Computed values

Calculations on an isolated In solute atom in Ir3B2 (Fdd2) with r²SCAN yield an In solution energy E_sol of 0.26 eV, an In solution enthalpy at saturation of 0.83 eV and a misfit volume of In of 4.8 Å³.

With r2SCAN+rVV10, we obtain for La2SbI2 (R-3m) (orbitals: I La Sb) an I s fraction of N(EF) for the isolated layer of 0.00 %, an I p contribution to the monolayer DOS at the Fermi level of 5 %, a La s fraction of N(EF) for the isolated layer of 0.00 %, a monolayer La(d) PDOS fraction at EF of 77 %, a relative La f-orbital weight at the Fermi level of a freestanding single layer of 12 % and a Sb s fraction of N(EF) for the isolated layer of 0.00 %.

With r2SCAN+rVV10, we obtain for K2MoF5 (C2/c) a V/N of 17.1 Å³/atom.

Calculations on the (10-13) surface of Ta5P6 (P63/mcm) with r²SCAN yield a vacuum work function of 4.64 eV.